First-principles data

ωB97M-V with measured sublimation enthalpies predicts that the reaction 1/2 [RhCl(PF3)2]2(g) + 1/4 Si2H6(g) → Rh(s) + 2 PF3(g) + 1/2 SiCl2(g) + 3/4 H2(g) (remark: this method missed its lab check) has a reaction enthalpy at 298 K of 0.51 eV.
ωB97M-V with measured sublimation enthalpies and rev-vdW-DF2's formation energy of the solid gives CoH(PF3)4(g) + 2 SiHCl3(g) + 3/2 H2(g) → CoSi2(s) + 4 PF3(g) + 6 HCl(g) (remark: this method missed its lab check) a reaction enthalpy at 298 K of 3.97 eV.
ωB97M(2) with measured sublimation enthalpies gives the reaction WO2Cl2(g) + 1/2 CH3OH(g) → W(s) + 1/2 CO(g) + O2(g) + 2 HCl(g) (remark: the same calculation in ωB97M-V missed its lab check) a reaction enthalpy at 298 K of 6.19 eV.
ωB97M(2) with measured sublimation enthalpies and rev-vdW-DF2's formation energy of the solid gives the reaction TiI4(g) + Si2Cl6(g) + 5 H2(g) → TiSi2(s) + 6 HCl(g) + 4 HI(g) (remark: the same calculation in ωB97M-V missed its lab check) a reaction enthalpy at 298 K of 6.66 eV.
ωB97M(2) with measured sublimation enthalpies and rev-vdW-DF2's formation energy of the solid gives the reaction Cu(P(CH3)3)(acac)(g) + 3 Al(CH3)3(g) → CuAl2(s) + Al(acac)(CH3)2(g) + P(CH3)3(g) + 7 CH3(g) (acac: acetylacetonate) (remark: the same calculation in ωB97M-V missed its lab check) a reaction enthalpy at 298 K of 9.82 eV.
ωB97M-V with measured sublimation enthalpies predicts that the reaction Ir(C2H4)2(acac)(g) + 21/4 O2(g) → Ir(s) + 2 C2H4(g) + 4 CO2(g) + CO(g) + 7/2 H2O(g) (acac: acetylacetonate) (remark: this method missed its lab check) has a reaction enthalpy at 298 K of -22.10 eV.
CCSD(T) with measured sublimation enthalpies gives the reaction Ni(Me-amd)2(g) → Ni(s) + 2 CH3CHNCH3(g) + 2 HCN(g) + H2(g) (Me-amd: N,N'-dimethylacetamidinate) a reaction enthalpy at 298 K of 2.19 eV.
ωB97M-V with measured sublimation enthalpies and rev-vdW-DF2's formation energy of the solid gives the reaction NiCp(NO)(g) + 1/2 Si2H6(g) → NiSi(s) + 4/5 CpH(g) + CO(g) + 1/10 H2(g) + NH3(g) (remark: this method missed its lab check) a reaction enthalpy at 298 K of -4.73 eV.
ωB97M-V with measured sublimation enthalpies gives the reaction Ru(C6H6)(chd)(g) + 12 NH3(g) → Ru(s) + 12 HCN(g) + 19 H2(g) (chd: 1,3-cyclohexadiene) (remark: this method missed its lab check) a reaction enthalpy at 298 K of 20.59 eV.
ωB97M-V with measured sublimation enthalpies and rev-vdW-DF2's formation energy of the solid predicts that the reaction Sc(Me-amd)3(g) + SiH4(g) → ScSi(s) + 3 C2H2(g) + 6 HCN(g) + 19/2 H2(g) (Me-amd: N,N'-dimethylacetamidinate) (remark: this method missed its lab check) has a reaction enthalpy at 298 K of 18.04 eV.
ωB97M(2) with measured sublimation enthalpies predicts that the reaction Zn(C2H5)2(g) + 1/4 [CuCl]4(g) → Cu(s) + Zn(C2H5)Cl(g) + 1/2 C2H4(g) + 1/2 C2H6(g) (remark: the same calculation in ωB97M-V missed its lab check) has a reaction enthalpy at 298 K of -0.75 eV.
ωB97M(2) with measured sublimation enthalpies gives the reaction Co(tmeda)Cl2(g) + 2/3 Al(CH3)3(g) → Co(s) + 2/3 AlCl3(g) + CH3N(CH3)CHCHN(CH3)CH3(g) + 2 CH4(g) (tmeda: tetramethylethylenediamine) (remark: the same calculation in ωB97M-V missed its lab check) a reaction enthalpy at 298 K of -0.62 eV.
ωB97M(2) with measured sublimation enthalpies and rev-vdW-DF2's formation energy of the solid predicts that the reaction 5 MoBr4(g) + 29/3 SiH3CH3(g) → Mo5Si3(s) + 20/3 SiBr3CH3(g) + 13 H2(g) + 3 CH4(g) (remark: the same calculation in ωB97M-V missed its lab check) has a reaction enthalpy at 298 K of -20.22 eV.
CCSD(T) with measured sublimation enthalpies and rev-vdW-DF2's formation energy of the solid predicts that the reaction of WO2Cl2(g) with 2 SiCl4(g) and 7 H2(g) to give WSi2(s), 10 HCl(g) and 2 H2O(g) has a reaction enthalpy at 298 K of 5.17 eV.
ωB97M(2) with measured sublimation enthalpies and rev-vdW-DF2's formation energy of the solid gives the reaction ScCp3(g) + 3/2 [AlI3]2(g) + 6 H2(g) → Al3Sc(s) + 3 CpH(g) + 9 HI(g) (remark: the same calculation in ωB97M-V missed its lab check) a reaction enthalpy at 298 K of 11.86 eV.
ωB97M(2) with measured sublimation enthalpies and rev-vdW-DF2's formation energy of the solid predicts that the net deposition reaction 5Ti(C6H6)2(g) + 6SiH3Cl(g) = Ti5Si3(s) + 10C6H6(g) + 3SiH2Cl2(g) + 6H2(g) (remark: the same calculation in ωB97M-V missed its lab check) has a reaction enthalpy at 298 K of -7.10 eV.